{"compound": "amorphous In-Ga-Zn oxide (In:Ga:Zn = 1:4:1)", "system": "Ga atom (bonded to 4 O; 3.41 Å from the defect) at an O vacancy holding two H (charge 0; as two H on metals; the missing O was bonded to 3 Ga; nearest metals Ga at 1.8 Å, Ga at 2.0 Å, Ga at 2.4 Å, Ga at 2.8 Å and Zn at 3.2 Å)", "method": "DFT-r2SCAN", "remark": "not checked against measurements; a learned potential made the glass; with the core hole its sign may differ", "initial-state Ga 1s core-level shift (CLS) from the mean Ga binding energy in the defect-free film [eV]": 0.17, "initial-state Ga 1s core-level binding energy shift relative to the same atom in the defect-free structure [eV]": 0.00}
{"compound": "Si dangling bond back-bonded to two Si and one O near the SiO2/Si(001) interface", "system": "1.2 Å into the Si from interface 1, total charge 0, reaction: Si• + NH3 → Si-NH2 + H", "method": "r2SCAN+rVV10", "remark": "one path at one site in one model; the released atom ends up bonded, not free; an end point may not be fully relaxed; the path dips below its end; not checked against measurements", "ΔEFS vs. DB⁰ + NH3(g) [eV]": -0.53}
{"compound": "amorphous InZnO_x (In/Zn = 1/1)", "system": "In atom (with a share of the trapped electrons; neighbours O at 2.05, 2.19 and 2.21 Å; nearest metal Zn at 2.64 Å; 4.04 Å from the defect) at interstitial H (charge -1; as a hydroxyl; nearest metals Zn at 2.4 Å, Zn at 2.6 Å, Zn at 2.7 Å, Zn at 2.7 Å and Zn at 2.9 Å)", "method": "LAK ΔSCF on r2SCAN geometries", "remark": "not checked against measurements; a learned potential made the glass; it may ionize in a larger cell; metals trap two of the electrons, and in HSE06 such forms are almost never as stable as charge +1; includes a lasting rearrangement of the glass; without the cell's charged background, about 0.2 eV higher per unit of positive charge", "XPS chemical shift ΔEb of the In 3d level relative to its mean in the defect-free film [eV]": -0.47}
{"compound": "gaseous Si(NHSiMe3)⁻", "system": "triplet, anion of: (trimethylsilylamido)silicon", "method": "ωB97M-V//ωB97X-D3(BJ)", "remark": "the singlet is spin-contaminated, so the true gap may differ much; a ground state's spin is unsure", "triplet-to-singlet electronic energy change [eV]": 0.10}
{"compound": "gaseous dicarbonyl(cyclopentadienyl)(ethyl)ruthenium (RuCpEt(CO)2)", "system": "O atom (bonded to C; one of 2 alike), single molecule in vacuum", "method": "HSE06 ΔSCF on r2SCAN+rVV10 geometries", "remark": "its lab check passed, but lacked some of these elements", "O 1s BE (vs. E_vac, one-point calibration to experiment) [eV]": 538.85, "O 1s XPS peak shift in binding energy, referenced to O with 2 bonded H neighbours in H2O vapour [eV]": -1.05}
{"compound": "amorphous SiO2 with 4.1 OH/nm²", "system": "reaction O-H* + (O)2SiH(NMe2)* → (O)3SiH* + HNMe2 (later ligand exchange; following O-H* + SiH(NMe2)3 → O-SiH(NMe2)2* + HNMe2 and then O-H* + O-SiH(NMe2)2* → (O)2SiH(NMe2)* + HNMe2; the grafted Si is bonded to two O of the surface), surface supercell of 1.45 nm²", "method": "transition-state theory on rev-vdW-DF2//r2SCAN+rVV10", "remark": "r2SCAN+rVV10 missed its lab check on barriers; may be largely strain; one patch of a glass that a learned potential made; the products lie above the transition state", "log10 k (k in s⁻¹) at 100 °C": 4.6, "log10 k (k in s⁻¹) at 200 °C": 6.1, "log10 k (k in s⁻¹) at 300 °C": 7.1, "log10 k (k in s⁻¹) at 400 °C": 7.8}
{"compound": "amorphous form of InGaZnO4", "system": "O atom (of a hydroxyl; neighbours Zn at 2.02 Å (which has 3 O), Zn at 2.14 Å (5 O), In at 2.37 Å (6 O); H at 0.966 Å; 0.97 Å from the defect) at interstitial H (charge -1; as a hydroxyl; nearest metals Zn at 2.5 Å, Ga at 2.7 Å, Zn at 2.7 Å, In at 2.8 Å and Zn at 2.8 Å)", "method": "DFT-r2SCAN", "remark": "such values missed their lab check; a learned potential made the glass; metals trap two of the electrons, and in HSE06 such forms are almost never as stable as charge +1; includes a lasting rearrangement of the glass", "¹⁷O quadrupole coupling C_Q (eQV_zz/h) [MHz]": -6.90, "electric-field-gradient (EFG) asymmetry η": 0.27}
{"compound": "amorphous Al2O3 with 7.2 OH/nm²", "system": "reaction O-H* + MoO2Cl2 → O-MoO2Cl* + HCl at a full inhibitor layer of hexafluoroacetylacetone (enol) (bound by Hhfac + OH* → C5HO2F6* + H2O; 2.7 per nm²), 10 Pa gas pressure, 1.11 nm² cell", "method": "transition-state theory on optB88-vdW//r2SCAN+rVV10", "remark": "not checked against measurements; one patch of a glass that a learned potential made; the slab has a lower form; with estimated vibrations", "log10 of net reaction events per site per second at 250 °C, disregarding competing reactions": -9.5, "log10 of net reaction events per site per second at 400 °C, disregarding competing reactions": -7.6, "log10 of net reaction events per site per second at 550 °C, disregarding competing reactions": -6.4}
{"compound": "reaction Ru(C6H6)(chd)* → Ru(cyclo[CCHCHCHCHCH])(chd)* + H* on Ru(0001) precovered with 1.3 C6H6 per nm²", "system": "1.59 nm² cell, chd: 1,3-cyclohexadiene", "method": "rev-vdW-DF2", "remark": "the barrier may be too high, as the path starts above the reactants' lowest state", "d(C–H) at the transition state for the bond being cleaved [Å]": 1.49, "absolute value of the transition-state imaginary frequency, frozen slab [cm⁻¹]": 740, "net QTAIM charge on the adsorbate in the transition state [e]": -0.31, "zero-point energy contribution to the forward activation barrier [eV]": -0.12}
{"compound": "CaZn5", "space_group": "P6/mmm", "system": "r2SCAN lattice parameters and atomic positions", "method": "HSE06 + Boltzmann transport with a constant mean free path", "remark": "the same calculation in r2SCAN missed its lab check", "1/(e·abs(mean RH)) at 295 K [×10²² cm⁻³]": 4.64, "μH/λ at 295 K (mean free path λ in nm) [cm2/V·s]": 1.13}
{"compound": "a free-standing (101) film of 6 cation layers cut from rutile (P42/mnm) SnO2", "system": "with 1 × (O replaced by NH) on each face per 27 Å² cell", "method": "r2SCAN+rVV10", "remark": "not checked against measurements", "effective coordination number (ECN) in cation layer 1 from the surface, top and bottom averaged": 4.9, "effective coordination number (ECN) in cation layer 2 from the surface, top and bottom averaged": 6.0, "effective coordination number (ECN) in cation layer 3 from the surface, top and bottom averaged": 6.0}
{"compound": "the gas-phase reaction SiMe2Cl2 + NH3 → SiMe2Cl(NH2) + HCl", "method": "PBE0-D3(BJ)", "absolute value of the TS imaginary frequency [cm⁻¹]": 131, "r‡(N···H), breaking [Å]": 1.072, "r‡(Si···Cl), breaking [Å]": 2.903, "transition-state Cl-H bond length (bond being formed) [Å]": 1.887, "transition-state Si-N bond length (bond being formed) [Å]": 1.862}
{"compound": "gas-phase formation of Sn(SiH3)Cl3 and HCl from SnCl4 and SiH4 by silylation", "method": "ωB97X-D3(BJ)", "newly formed Sn–Si bond distance in product 1 [Å]": 2.53, "Sn–Si Mayer bond order in the first product (new bond)": 0.89, "Hirshfeld atomic charge of tin in product 1 [e]": 0.44, "r(H–Cl) for the bond formed in the second product [Å]": 1.28, "Mayer bond index for the H-Cl bond formed in the second product": 0.99}
{"compound": "a free-standing (101) film of 5 cation layers cut from tetragonal (P42/nmc) ZrO2", "system": "indexed on a 3.6 × 3.6 × 5.2 Å cell, with 1 × (3 O replaced by 2 N) on each face per 45 Å² cell", "method": "r2SCAN on r2SCAN+rVV10 geometries", "remark": "not checked against measurements; it may have no barrier to the lower form; only metastable", "E_surf (mean of both faces, relative to the crystal and free NH3 and H2O at 0 K) [J/m^2]": 2.9, "E_rel w.r.t. bulk monoclinic P21/c, NH3(g) and H2O(g) at 0 K [meV per cation]": 911.2, "energy to replace 3 O of the bare film with 2 N, using NH3 and producing H2O (negative if favored) [eV]": 4.798, "absolute electrostatic potential energy difference between the vacuum regions on either side of the slab [eV]": 0.35}
{"compound": "elementary step MoNF2* + H* → MoNF* + HF* on β-Mo2N(001) with mixed Mo/N termination", "method": "optB88-vdW//rev-vdW-DF2", "remark": "this method puts whole depositions too far uphill", "reaction energy at infinite separation of the adsorbed species [eV]": 1.46}
{"compound": "bare W(110)", "system": "reaction [C2H3O2]* + Hf(NO3)4 → NO3* + [C2H3O2]Hf(NO3)3* at a full inhibitor layer of acetic acid (bound by AcOH → C2H3O2* + ½ H2; 7.4 per nm²), 1.48 nm² cell", "method": "optB88-vdW//r2SCAN+rVV10", "remark": "not checked against measurements; from a constrained structure, not a true saddle", "TS energy relative to separated reactants [eV]": 3.43}
{"compound": "C2H5(ads) → CH3CH(ads) + H(ads) on NiSi(111) with mixed Ni/Si termination", "method": "harmonic transition-state theory on rev-vdW-DF2", "remark": "this method missed its lab check on barriers; the barrier may be too low, as DFT didn't follow the whole path", "200 °C forward rate constant, log10(k/s⁻¹)": -0.4, "300 °C forward rate constant, log10(k/s⁻¹)": 1.9, "400 °C forward rate constant, log10(k/s⁻¹)": 3.5, "log10(k_rev/s⁻¹) at 300 °C, per site at unit coverages": 2.7}
{"compound": "amorphous GaZnO_x (Ga/Zn = 1/1)", "system": "Ga atom (bonded to 4 O at 1.83 to 1.86 Å), undefected host, quenched structure no. 1", "method": "r2SCAN with semicore states", "remark": "such values missed their lab check; a learned potential made the glass", "C_Q(⁷¹Ga) [MHz]": 12.1}
{"compound": "dissociative attachment process e + CI3 → I⁻ + CI2 in the gas phase", "method": "PBE0-D3(BJ)//ωB97X-D3(BJ)", "remark": "not checked against measurements", "0 K thermochemical threshold energy [eV]": -0.88}
{"compound": "CCHCHCHC/Cu(111) adsorption system", "method": "optB88-vdW//rev-vdW-DF2", "remark": "the same calculation in rev-vdW-DF2 missed its lab check", "formation energy referenced to gas-phase CH4 and H2 [eV]": 7.56}
{"compound": "Mo", "space_group": "Im-3m", "system": "substitutional Ta on the Mo site at the 1/2⟨111⟩ edge dislocation, Burgers vector b = 1/2⟨111⟩, ξ = ⟨112⟩, glide on (110), linear defect density of 1 per 7.7 Å", "method": "RPBE on PBEsol geometries", "remark": "the same calculation in r2SCAN missed its lab check in other metals", "dislocation binding energy Eb (Eb > 0 means attraction) [eV]": 0.22}
{"compound": "step from cyclo[CCCHCHCHCH]* and O* (initial state) to cyclo[CCCCHCHCH]* and OH* (final state) on the Ir(211) facet", "method": "RPBE//rev-vdW-DF2", "remark": "not checked against measurements", "reaction energy at infinite separation of the adsorbed species [eV]": 0.09}
{"compound": "substitutional Hf at the Ni site 0.2 Å below the Al/Ni-terminated NiAl(110) surface", "method": "rev-vdW-DF2", "remark": "this method missed its lab check on pure metals; run without spin, though it may be magnetic", "E_sub (Hf from Hf(s), Ni to FM Ni(s)) [eV]": 1.36, "segregation energy E_seg with respect to the same type of site at a depth of 4.2 Å (negative if this site is favoured) [eV]": -1.12}
{"compound": "Rh(PF3)4 → Rh(PF3)3 + PF3 (gas phase)", "method": "ωB97M-V//ωB97X-D3(BJ)", "remark": "not checked against measurements", "bond dissociation energy (BDE) at 0 K [eV]": 1.22}
{"compound": "clean (001) surface of monoclinic HfO2", "system": "ordered monolayer of the carboxylic acid C5H10O2 (R-COOH → RCOO* + H*, R = butyl, H* on a surface anion), packing density 3.79 molecules/nm², 1 per supercell", "method": "rev-vdW-DF2", "remark": "this kind of calculation missed its lab check; such changes were mostly too negative; includes a rearrangement of the surface", "ΔWF upon coating (vacuum-level offset, band bending not included) [eV]": -1.83}
{"compound": "amorphous multicomponent oxide with In, Ga and Zn cations in a mole ratio of 1:3:6", "system": "O atom (bonded to 2 Ga and 1 Zn; 2.78 Å from the defect) at interstitial H (charge -1; as H on metal; nearest metals Ga at 1.6 Å, In at 2.4 Å, Zn at 2.9 Å, Ga at 2.9 Å and Ga at 3.0 Å)", "method": "DFT-r2SCAN", "remark": "not checked against measurements; a learned potential made the glass; usually not the lowest form at this charge; without the cell's charged background, about 0.2 eV higher per unit of positive charge; with the core hole its sign may differ", "initial-state O 1s core-level shift (CLS) from the mean O binding energy in the defect-free film [eV]": 0.23, "initial-state O 1s core-level binding energy shift relative to the same atom in the defect-free structure [eV]": -0.11}
{"compound": "BAs", "space_group": "F-43m", "system": "90° Shockley partial dislocation, Burgers vector 1/6⟨112⟩, line along ⟨110⟩, glide plane (111), core structure: glide set, with the double-period reconstruction, dipole array with cores 17 Å apart", "method": "DFT-r2SCAN", "remark": "the same calculation in HSE06 missed its lab check", "E_HOMO − E_VBM(bulk) over both dislocation cores, with bulk Eg = 1.4 eV [eV]": 0.11, "lowest empty electronic level of the two cores, referenced to the bulk Ev (Eg,bulk = 1.4 eV) [eV]": 0.54}
{"compound": "gas-phase dissociation GaCpMe2⁻ (rearranged) → GaMe2 + Cp⁻", "method": "ωB97M-V//ωB97X-D3(BJ)", "remark": "not checked against measurements", "dissociation energy at 0 K [eV]": 1.25}
{"compound": "amorphous Ga-Zn oxide (Ga:Zn = 5:1)", "system": "Ga atom (neighbours O at 1.82, 1.83, 1.87 and 1.88 Å; nearest metal Ga at 2.97 Å; 4.37 Å from the defect) at an O vacancy (charge +1; the missing O was bonded to 3 Ga; nearest metals Ga at 1.8 Å, Ga at 1.9 Å, Ga at 2.9 Å, Zn at 3.7 Å and Ga at 3.7 Å)", "method": "HSE06 on r2SCAN geometries", "remark": "a learned potential made the glass; this form is never the stable one in HSE06", "s-like net spin within the atom's PAW radius [electrons]": 0.003, "p-orbital spin population in the atom's PAW sphere [electrons]": 0.003, "spin-up minus spin-down d occupation in the atom's PAW sphere [electrons]": 0.001}
{"compound": "dissociative attachment process e + MoOClI → O⁻ + MoClI in the gas phase", "method": "B2GP-PLYP-D3(BJ)//ωB97X-D3(BJ)", "remark": "not checked against measurements", "0 K thermochemical threshold energy [eV]": 5.50}
{"compound": "amorphous multicomponent oxide with In, Ga and Zn cations in a mole ratio of 1:3:2", "system": "Ga atom (neighbours O at 1.81, 1.83 and 1.86 Å; nearest metal Zn at 2.82 Å; 1.77 Å from the defect) with the most spin in its sphere at an O vacancy (charge +1; the missing O was bonded to 2 Ga and 1 Zn; nearest metals Ga at 1.8 Å, Ga at 1.8 Å, Zn at 2.1 Å, Ga at 2.9 Å and Zn at 3.5 Å)", "method": "DFT-r2SCAN", "remark": "not checked against measurements; a learned potential made the glass; this method's Ga and In couplings were 30 to 70% too small in two measured radicals; the isotropic part lacks core polarization; this form is never the stable one in HSE06", "isotropic hyperfine parameter for ⁶⁹Ga [MHz]": 973, "⁶⁹Ga principal hyperfine coupling (smallest in magnitude) [MHz]": 918, "⁶⁹Ga hyperfine tensor eigenvalue of second-largest magnitude [MHz]": 923, "gallium-69 principal hyperfine parameter A of largest magnitude [MHz]": 1079}
{"compound": "free pair of neutral magnesium and titanium atoms", "system": "head-on impact, CM-frame energies, lowest electronic state obtained", "method": "scalar-relativistic PBE0", "remark": "not checked against measurements", "minimum interatomic separation R_min in a collision at 1000 eV [Å]": 0.4193, "minimum interatomic separation R_min in a collision at 3000 eV [Å]": 0.2637}